{"compound": "reaction Mo(acac)3(g) + 3/4 NH3(g) → Mo(s) + 3 CH3CHO(g) + 21/8 C2H4(g) + 3/4 HCN(g) + 3 CO(g)", "system": "acac: acetylacetonate", "method": "ωB97M(2) with measured sublimation enthalpies", "remark": "the same calculation in ωB97M-V missed its lab check", "reaction enthalpy at 298 K [eV]": 6.73}